Formula; System; Theory; Remark; Lattice constant along the metal-oxygen chain axis [Å]; Lattice constant along the halogen-bridged axis [Å]; Thickness between its outer atomic planes [Å]; Metal dimerization (long minus short metal-metal distance across the halogen bridges) [Å]; In-plane 2D polarization [pC/m]; Effective charge of a metal atom over its polar displacement [e]
an NbOI2-type monolayer of NbOCl2; at -2% strain along the halogen-bridged axis with the other axis held, relaxed from a polar start; DFT (PBEsol); not checked against measurements; 3.868; 6.517; 3.88; 0.727; 151; 10.1